Simulation summary

Mo(PhMe)2 adsorbed on Mo(110) precovered with 1.1 PhMe per nm², 1.75 nm² cell by rev-vdW-DF2 (remark: this method missed its lab check on clean surfaces) → adsorption energy E_ads (negative = bound) -1.70 eV, change in adsorbate binding energy from the clean surface (positive = weakened, negative = strengthened) 0.35 eV
Ni(iPr-dad)2 adsorbed on Al/Ni-terminated NiAl(110) precovered with 21.9 Ni per nm², 1.64 nm² cell, iPr-dad: 1,4-diisopropyl-1,4-diazabutadiene by rev-vdW-DF2 (remark: this method missed its lab check on clean surfaces) → adsorption energy E_ads (negative = bound) -2.84 eV